Formula; System; Method; Remark; Infrared intensity per cell for polarization perpendicular to the surface [km/mol]
α-cristobalite SiO2(101) with 4.9 single silanols per nm²; "band of the bend of OH bonded to Si (mixed with the Si-O stretch of OH bonded to Si; motion of the slab's own bonds; one mode per cell) at the reacting site before the step O-H* + Hf(MeCp)2Me(OMe) → O-Hf(MeCp)2(OMe)* + CH4, 1.6 nm² cell"; rev-vdW-DF2; not checked against measurements; 11